Simulation summary

We ran LAK + Landauer transport on Ru-site Ti in the Σ5 (310)/[001] symmetric tilt GB of RuAl with the CsCl structure (GB solute coverage = 3.55 atoms nm⁻²) (remark: the same calculation in r2SCAN missed its lab check on pure metals' clean boundaries; may not be converged) and found that its specific resistance added to the clean boundary's is 0.32 fΩ m², its specific resistance is 2.89 fΩ m², its mean electron reflection probability is 79.0 % and its Landauer conductance per area is 0.2737 ×10¹⁵ S/m².